CsFe2Se3 [Cmcm], (110) surface, 22.1 Å film
functional: GGA-PBEsol
average nearest-neighbor distance: 2.454 Å
slab thickness d between the centres of the outermost atoms: 20.40 Å
smallest interatomic separation: 2.228 Å

Ti2Fe [I4/mmm], (100) surface, 8.9 Å film
functional: r²SCAN
remark: doubtful
average nearest-neighbor distance: 2.538 Å
slab thickness d between the centres of the outermost atoms: 7.648 Å
smallest interatomic separation: 2.479 Å

Al2In2N3P (11-20) [P3m1], thickness t = 8.5 Å
functional: r²SCAN
average nearest-neighbor distance: 2.009 Å
slab thickness d between the centres of the outermost atoms: 8.802 Å
smallest interatomic separation: 1.767 Å

Ni4LaGe2 (101) [I4/mcm], thickness t = 5.2 Å
functional: r²SCAN
average nearest-neighbor distance: 2.404 Å
slab thickness d between the centres of the outermost atoms: 4.307 Å
smallest interatomic separation: 2.313 Å

UFe4Sn2 [P42/mnm], (100) surface, 7.1 Å film
functional: GGA-PBEsol
average nearest-neighbor distance: 2.247 Å
slab thickness d between the centres of the outermost atoms: 7.201 Å
smallest interatomic separation: 2.031 Å

MnPbBr4 [P2/m], 2D form, N = 2 layers
functional: HSE06+D3
average nearest-neighbor distance: 2.772 Å
thickness between the outermost atoms: 9.600 Å
average interlayer distance d: 6.373 Å

GaPdRh (110) [I4mm], thickness t = 12.3 Å
functional: r²SCAN
average nearest-neighbor distance: 2.516 Å
slab thickness d between the centres of the outermost atoms: 10.61 Å
smallest interatomic separation: 2.435 Å

Co3Fe2, film, in (0001) orientation,, t_film ≈ 8 Å, surface ∥ parent {111}_cubic, outermost Co → Ni
functional: GGA-PBEsol
average nearest-neighbor distance: 2.328 Å
thickness between the outermost atoms: 6.885 Å
nearest-neighbor distance between a substituted site and the rest of the film: 2.250 Å

W3V4Ti2 (10-10) [P-3m1], thickness t = 11.3 Å
functional: r²SCAN
average nearest-neighbor distance: 2.575 Å
slab thickness d between the centres of the outermost atoms: 10.17 Å
smallest interatomic separation: 2.438 Å

Ga3Al2N2P3 [Cm], (010) surface, 5.3 Å film
functional: HSE
average nearest-neighbor distance: 2.015 Å
slab thickness d between the centres of the outermost atoms: 4.274 Å
smallest interatomic separation: 1.805 Å

AuMgSr (010) [Pnma], thickness t = 8.9 Å
functional: r²SCAN
average nearest-neighbor distance: 2.899 Å
slab thickness d between the centres of the outermost atoms: 6.893 Å
smallest interatomic separation: 2.740 Å

In4Sn [P4/nbm], (001) surface, 13.1 Å film
functional: r²SCAN
average nearest-neighbor distance: 3.086 Å
slab thickness d between the centres of the outermost atoms: 10.50 Å
smallest interatomic separation: 3.036 Å

CuAg6 (11-20) [R-3m], thickness t = 4.3 Å
functional: r²SCAN
average nearest-neighbor distance: 2.727 Å
slab thickness d between the centres of the outermost atoms: 2.831 Å
smallest interatomic separation: 2.336 Å

PdHf2Si2 (100) [C2/m], thickness t = 8.9 Å
functional: r²SCAN
average nearest-neighbor distance: 2.531 Å
slab thickness d between the centres of the outermost atoms: 8.224 Å
smallest interatomic separation: 2.376 Å

CdYCsBr6 (11-20) [P312], thickness t = 3.6 Å
functional: HSE
average nearest-neighbor distance: 2.712 Å
slab thickness d between the centres of the outermost atoms: 3.674 Å
smallest interatomic separation: 2.521 Å

Al2CuCo2 (110) [I4/mmm], thickness t = 8.0 Å
functional: GGA-PBEsol
average nearest-neighbor distance: 2.396 Å
slab thickness d between the centres of the outermost atoms: 6.283 Å
smallest interatomic separation: 2.321 Å

Ni5Pd7 (100) [C2/m], thickness t = 5.4 Å
functional: r²SCAN
average nearest-neighbor distance: 2.523 Å
slab thickness d between the centres of the outermost atoms: 3.832 Å
smallest interatomic separation: 2.430 Å

MoCo3 [Pmmn], (100) surface, 6.0 Å film
functional: r²SCAN
remark: doubtful
average nearest-neighbor distance: 2.465 Å
slab thickness d between the centres of the outermost atoms: 4.063 Å
smallest interatomic separation: 2.452 Å

Fe5ZrHf4 (110) [P4/mmm], thickness t = 8.8 Å
functional: GGA-PBEsol
average nearest-neighbor distance: 2.604 Å
slab thickness d between the centres of the outermost atoms: 6.792 Å
smallest interatomic separation: 2.541 Å

Al2InP2Sb (100) [I-4m2], thickness t = 8.2 Å
functional: HSE
average nearest-neighbor distance: 2.441 Å
slab thickness d between the centres of the outermost atoms: 6.762 Å
smallest interatomic separation: 2.333 Å

W2SrO6 (010) [C2/m], thickness t = 4.4 Å
functional: HSE
average nearest-neighbor distance: 1.877 Å
slab thickness d between the centres of the outermost atoms: 3.841 Å
smallest interatomic separation: 1.759 Å

PdSr2 (001) [Pnma], thickness t = 19.3 Å
functional: r²SCAN
average nearest-neighbor distance: 3.060 Å
slab thickness d between the centres of the outermost atoms: 19.30 Å
smallest interatomic separation: 2.946 Å

LaRhP [I41md], (110) surface, 4.3 Å film
functional: r²SCAN
average nearest-neighbor distance: 2.438 Å
slab thickness d between the centres of the outermost atoms: 2.955 Å
smallest interatomic separation: 2.205 Å

Bi2AsS2 (010) [C2/m], thickness t = 6.1 Å
functional: HSE
average nearest-neighbor distance: 2.462 Å
slab thickness d between the centres of the outermost atoms: 4.757 Å
smallest interatomic separation: 2.232 Å